Computed values

* titanium vanadium molybdenum oxide TiV₂MoO₆ in R3: LDA net magnetic moment μ 0.20 Bohr magnetons per atom
* titanium molybdenum rhenium sulfide TiMoReS₆ in P3m1, at 4 GPa: HSE06 net magnetic moment μ 0.10 Bohr magnetons per atom
* intermetallic Nb₇Ni in Im3̄m, at the lattice parameters of V₇Ni: r2SCAN net magnetic moment μ 0.00 Bohr magnetons per atom
* intermetallic MoMn₂Al₅ in I4/mmm, uniaxial [100] strain of -3%: HSEsol net magnetic moment μ 0.83 Bohr magnetons per atom
* intermetallic U₂Ni₃Al in P6₃/mmc: PBEsol net magnetic moment μ 0.34 Bohr magnetons per atom
* RuCo2NiAl4 in P4/mmm: HSE06 net magnetic moment μ 0.21 Bohr magnetons per atom
* intermetallic Mn₃FeCo₂Ni₆ in Pmm2, (001)-plane biaxial strain: -1%: r2SCAN (remark: doubtful: it relaxed to a cell whose proportions differ from the given one's by over 8%) net magnetic moment μ 1.81 Bohr magnetons per atom
* α-iron, (110) in-plane biaxial strain of +3%, no out-of-plane cell relaxation: r2SCAN net magnetic moment μ 2.70 Bohr magnetons per atom; vs measured: unstrained Fe (bcc, Im-3m): saturation moment per atom 2.2 μB (0 K)
* intermetallic RuCo₃Ni₃ in R3m, (0001)-plane biaxial strain: +1.5%: PBEsol net magnetic moment μ 0.89 Bohr magnetons per atom
* Cd2CuC10N4O8H14Cl4 in P-1: PBEsol+SOC net magnetic moment μ 0.02 Bohr magnetons per atom
* intermetallic GaFe in Pm3̄m: LDA net magnetic moment μ 0.30 Bohr magnetons per atom
* intermetallic HfFePd₆ in P4/mmm, (001)-plane biaxial strain: -1.6%: HSE06 net magnetic moment μ 0.56 Bohr magnetons per atom
* CuNi2In in I-4m2, on the lattice of PtNi2In: PBEsol net magnetic moment μ 0.00 Bohr magnetons per atom
* intermetallic Rh₃NiGa₂ in P3̄m1: r2SCAN net magnetic moment μ 0.30 Bohr magnetons per atom
* LaCuV₂O₇Cl in P4/mmm, at the lattice parameters of LaCuTa₂O₇Cl: r2SCAN net magnetic moment μ 0.08 Bohr magnetons per atom
* intermetallic MnIrCoAl in P4/nmm, uniaxially strained by +2.4% along [001], zero transverse strain: r2SCAN net magnetic moment μ 1.21 Bohr magnetons per atom
* CrSeBr in C2/m, spins up-up-down: LDA+U net magnetic moment μ 0.33 Bohr magnetons per atom
* Pd4Co4Si3Ge in I4mm, on the lattice of Pd4Pt4Si3Ge: HISS net magnetic moment μ 0.46 Bohr magnetons per atom
* vanadium iron oxide V₄FeO₄ in I4/m: r2SCAN net magnetic moment μ 0.26 Bohr magnetons per atom
* Ti4CoAg3 in P4/mmm: r2SCAN net magnetic moment μ 0.52 Bohr magnetons per atom
* CrCo7 in P-6m2: TM (remark: doubtful) net magnetic moment μ 0.91 Bohr magnetons per atom
* MoFe4Au in F-43m, -2% biaxial strain in the (001) plane: r2SCAN (remark: doubtful) net magnetic moment μ 1.33 Bohr magnetons per atom
* vanadium tin telluride VSn₄Te₁₀ in P3̄m1: HISS net magnetic moment μ 0.13 Bohr magnetons per atom
* gamma′-trinickel aluminide in Pm3̄m, (001)-plane biaxial strain: +1%: OFR2 net magnetic moment μ 0.20 Bohr magnetons per atom; vs measured: unstrained Ni3Al (L12, Pm-3m): saturation moment per atom 0.0575 μB
* intermetallic IrCo₅Ag₂ in Amm2, uniaxially strained by +1% along [001], zero transverse strain: HISS net magnetic moment μ 1.35 Bohr magnetons per atom
* Cr4Al3 in I4/mmm, -0.8% biaxial strain in the (001) plane: r2SCAN (remark: doubtful) net magnetic moment μ 0.16 Bohr magnetons per atom
* thallium manganese tin telluride Tl₂MnSnTe₄ in I4̄2m, (001) in-plane biaxial strain of +2%, no out-of-plane cell relaxation: PBEsol net magnetic moment μ 0.00 Bohr magnetons per atom
* intermetallic FeZr₂Ga₂ in P4/mbm, at the lattice parameters of FeTi₂Ga₂: rSCAN net magnetic moment μ 0.24 Bohr magnetons per atom
* rubidium magnesium manganese fluoride Rb₂MgMnF₆ in P4/mmm, (001)-plane biaxial strain: +1.5%: HSE06 (remark: not the ground state) net magnetic moment μ 0.50 Bohr magnetons per atom
* AgFe₂SbTe₄ in Fmm2: HSE06 (remark: not the ground state) net magnetic moment μ 1.00 Bohr magnetons per atom
* cobalt oxyfluoride in P4₁2₁2: PBEsol (remark: not the ground state) net magnetic moment μ 0.66 Bohr magnetons per atom
* BaGdO₆I in P312: SCAN+rVV10 net magnetic moment μ 0.78 Bohr magnetons per atom